First-principles data

## ScCo4Ru (F-43m)
DFT (r2SCAN) results
mean atomic volume: 12.8 A^3/atom

## Cu2GeTeS2 (No. 44)
DFT (r2SCAN) results
electronic band gap at the r2SCAN level without SOC: 0.34 eV

## La2RhZn16 (No. 160)
DFT (r2SCAN) results
Zn–Zn nearest-neighbor distance: 2.55 angstrom
minimum rhodium–zinc bond distance d_min: 2.62 angstrom
minimum lanthanum–rhodium bond distance d_min: 3.06 angstrom
minimum lanthanum–zinc bond distance d_min: 3.18 angstrom

## Ta3V3C (Fd-3m)
DFT (r2SCAN) results
imaginary part of the interband dielectric function at 0.5 eV: 81
imaginary part of the interband dielectric function at 0.75 eV: 60
imaginary part of the interband dielectric function at 1 eV: 55
imaginary part of the interband dielectric function at 1.25 eV: 31
imaginary part of the interband dielectric function at 1.5 eV: 30
imaginary part of the interband dielectric function at 2 eV: 33

## LaCrRuO6 (P-1)
r²SCAN+U results
elastic constant C44: 53.7 GPa
elastic constant C55: 51.7 GPa
elastic constant C66: 63.8 GPa
elastic constant C14: 0.4 GPa
elastic constant C15: -25.6 GPa
elastic constant C16: -6.0 GPa

## La2Ir4InGa3 (P-4m2)
DFT (r2SCAN) results
R at λ = 450 nm: 55 %
R at λ = 550 nm: 54 %
R at λ = 633 nm: 55 %
R at λ = 650 nm: 54 %

## Zr3CoRh2 (No. 65)
DFT (r2SCAN) results
orbital-resolved DOS at EF for Zr 4d (eV⁻¹ per Zr atom): 0.62
orbital-resolved DOS at EF for Co 3d (eV⁻¹ per Co atom): 0.23
orbital-resolved DOS at EF for Rh 4d (eV⁻¹ per Rh atom): 0.55

## Mg3NiCl8 (R-3m)
r²SCAN+U+rVV10 results
m* of holes parallel to the (001) plane: 2.2 m_e
hole effective mass along the c axis: 2.3 m_e

## Sr2InSbO6 (C2/m)
r²SCAN shifted to the HSE06 gap results
direct absorption onset at α = 1 μm⁻¹: 4.08 eV
calculated E_onset − Eg: 0.58 eV
direct absorption onset at α = 10 μm⁻¹: 4.57 eV
α_direct at λ = 589 nm: 0.00 per μm
ideal PCE at 0.5 μm absorber thickness (direct transitions only): 0.0 %

## NaLaFeWO6 (No. 4)
r²SCAN+U shifted to the HSE06 gap results
refractive index for 589 nm light polarised parallel to the c-axis: 2.20
index of refraction for a-polarized light (589 nm): 2.38
refractive index nb at 589 nm: 2.39

## TlNpSnBr6 (No. 163)
r²SCAN+U results
E_VBM − E_VBM(opposite spin): 0.37 eV
spin splitting between the conduction band edges: 0.43 eV

## SrCaBi2 (P4/mmm)
r²SCAN+rVV10 results
DOS(EF) (with SOC): 0.33 per eV per atom